With GAM, we obtain for β-RbCrCl3 (space group C2/m) (remark: not the ground state) a largest spin moment on one atom of 3.785 μB.
With r2SCAN+D3(BJ), we obtain for a Bi-for-Te substitution (Bi_{Te}) (site 1 of 2) in monoclinic W3S4Te2 (space group Cm) (substitution level 1/6) a calculated widest gap near the Fermi level of 0.861 eV and a calculated gap between filled and empty levels of 0.000 eV.
Calculations on a Pt-for-As substitution (Pt_{As}) in tetragonal CdAs2 (space group I4122) (substitution level 1/16) with optB86b-vdW (remark: doubtful: it includes the strain energy of another functional's geometry) yield a substitution energy of 1.36 eV.
With DFT-PBEsol, we obtain for NbW4Mo (space group P3m1) a density of states within about 0.2 eV of the Fermi level of 0.401 states/eV per atom, a shear modulus (Hill average) of 134.5 GPa, a Young's modulus (Hill average) of 349.8 GPa, an elastic constant C11 of 463.6 GPa, an elastic constant C12 of 200.1 GPa and an elastic constant C13 of 211.8 GPa.
With DFT-HSE06, we obtain for a Tl-for-Al substitution (Tl_{Al}) (site 2 of 3) in orthorhombic Y2MnPt3Al4 (space group C222) (substitution level 1/12) a density of states within about 0.4 eV of the Fermi level of 0.472 states/eV per atom, a spin polarisation near the Fermi level of -2.67 %, a net spin moment of the cell of 11.24 μB and a largest spin moment on one atom of 4.154 μB.
Calculations on a neutral missing Zn atom (v_{Zn}) (next to 12 Ni and 4 Zn) in trigonal ZrNi8Zn3 (space group P3m1) (36-atom supercell) with DFT-HSE06 yield a density of states within about 0.4 eV of the Fermi level of 0.617 states/eV per atom.
Calculations on a Pt-for-Au substitution (Pt_{Au}) in orthorhombic Rb2AuBi (space group Cmcm) (substitution level 1/8) with PBE0 yield a calculated gap between filled and empty levels of 1.181 eV, a net spin moment of the cell of 1 μB and a largest spin moment on one atom of 0.289 μB.
With PET-OMat-S (machine-learned potential), we obtain for hexagonal La3NbBi5 (space group P63/mcm) an elastic constant C44 of 26.14 GPa, a highest zone-centre vibration of the computed cell of 148.5 cm⁻¹, a Poisson's ratio (Hill average) of 0.294, a longitudinal speed of sound in a polycrystal of 3.030 km/s, a transverse speed of sound in a polycrystal of 1.638 km/s and an elastic Debye temperature of 174.7 K.
Calculations on orthorhombic Fe13Ga3 (space group Amm2) with DFT-PBEsol yield a volume of 11.4 Å³ per atom.
With DFT-r2SCAN, we obtain for V4CoRu3 (space group Im-3m) an energy of formation of -0.28 eV per atom.
Calculations on a (001)-oriented film of PdIn (roughly 10 Å in thickness, outermost In sites occupied by Sn) with DFT-PBEsol (remark: doubtful) yield a density of states within about 0.2 eV of the Fermi level of 0.362 states/eV per atom.
Calculations on tetragonal WPd3Cu2(110) (space group P4/mmm) (5.9 Å thick layer) with DFT-HSE06 yield a work function of 4.61 eV.
With PET-OMAD-S (machine-learned potential), we obtain for hexagonal BaTiBi3 (space group P63/mmc) an energy of formation of -0.46 eV per atom.
Calculations on a Ti-for-Mn substitution (Ti_{Mn}) in rhombohedral MnNiF6 (space group R-3) (substitution level 1/4) with MVS yield a net spin moment of the cell of 17 μB and a largest spin moment on one atom of 3.046 μB.
With r2SCAN+rVV10, we obtain for monoclinic TaWMo2Se8 (space group Cm) a density of states within about 0.4 eV of the Fermi level of 0.298 states/eV per atom.
Calculations on an As-for-Sn substitution (As_{Sn}) (6-fold site) in monoclinic Ni3Sn2 (space group C2/m) (substitution level 1/12) with DFT-r2SCAN yield a lattice constant a of 9.031 Å, a lattice constant b of 5.213 Å, a lattice constant c of 7.128 Å, a mean distance from the doped site to its 6 nearest neighbours of 2.497 Å and a change in volume per atom of -1.156 %.
With DFT-r2SCAN, we obtain for S substituting for O in Ba2IrO4 (space group P4/mmm) (1 in 16) (remark: not the ground state) a net spin moment of the cell of 12 μB and a largest spin moment on one atom of 1.345 μB.
Calculations on a neutral missing As atom (v_{As}) (site 2 of 2) in monoclinic TaNb5As2P4 (space group Cm) (36-atom supercell) with HSE12s yield a density of states within about 0.4 eV of the Fermi level of 0.268 states/eV per atom.
With DFT-r2SCAN, we obtain for an Al-for-B substitution (Al_{B}) in triclinic In4GaBAs6 (space group P1) (substitution level 1/4) a lattice constant a of 4.115 Å, a lattice constant b of 8.231 Å, a lattice constant c of 9.361 Å, a mean distance from the doped site to its 4 nearest neighbours of 2.550 Å and a change in volume per atom of 1.340 %.
With WC, we obtain for a neutral missing Te atom (v_{Te}) (next to 4 Sr and 2 Y) in tetragonal Sr4YTe5 (space group I4/m) (30-atom supercell, referenced to the pure elements) (remark: doubtful: it includes the strain energy of another functional's geometry) a defect formation energy of 3.99 eV.
Calculations on a neutral Al-on-P antisite in Ga2AlN2P (space group Imm2) (30-atom cell) with B3LYP yield a calculated widest gap near the Fermi level of 1.928 eV and a calculated gap between filled and empty levels of 1.928 eV.
Calculations on MoGeO4 (space group I41md) with PET-OMat-S (machine-learned potential) yield a shear modulus (Hill average) of 100.2 GPa, a Young's modulus (Hill average) of 258.8 GPa, an elastic constant C11 of 413.1 GPa, an elastic constant C12 of 17.60 GPa, an elastic constant C13 of 144.1 GPa and an elastic constant C33 of 465.0 GPa.
With DFT-r2SCAN, we obtain for the (100) surface of YZnRhGe2 (space group I-4m2) (8.0 Å film) a surface energy of 1.38 J/m².
With MACE-MPA-0 (machine-learned potential), we obtain for a neutral missing Se atom (v_{Se}) in trigonal Zr6CoSe2 (space group P31m) (27-atom supercell, referenced to the pure elements) a defect formation energy of 3.90 eV.